{"compound": "Ta3IrNi3Si5 (tantalum iridium nickel silicide)", "space_group": "R3m, #160", "method": "PBEsol", "E_form [eV atom⁻¹]": -0.36}
{"compound": "intermetallic LiZrPdGa", "space_group": "P-43m, #215", "method": "PBEsol", "E_form [eV atom⁻¹]": -0.53}
{"compound": "A15 Cr3Ir", "method": "r2SCAN", "E_form [eV atom⁻¹]": 0.15}
{"compound": "K2CuCoH6", "space_group": "P-3m1", "method": "PBEsol", "E_form [eV atom⁻¹]": -0.24}
{"compound": "PbSnO3 (lead tin oxide)", "space_group": "P4/mbm, #127", "method": "PBEsol", "E_form [eV atom⁻¹]": -1.48}
{"compound": "C6H12Cl2HgN4O3", "space_group": "P-1", "method": "r2SCAN+D3(BJ)", "remark": "doubtful: the cell isn't fully relaxed", "E_form [eV atom⁻¹]": -0.48}
{"compound": "Ca2SnO4 (calcium tin oxide)", "space_group": "Fddd, #70", "method": "HSE06", "remark": "doubtful: it includes the strain energy of another functional's geometry", "E_form [eV atom⁻¹]": -2.42}
{"compound": "TaCrNi6", "space_group": "Pmm2", "method": "r2SCAN", "E_form [eV atom⁻¹]": -0.15}